tetragonal Cu$_{3}$O$_{4}$V (I$\bar{4}$2m); r2SCAN+U+rVV10; net magnetization: 0.00 Bohr magnetons per atom